First-principles data

DFT-r2SCAN gives the YRh₂GaSi(100) surface [P4/nmm, tetragonal] (4.1 Å film) a surface energy per unit area of 1.6 J/m2.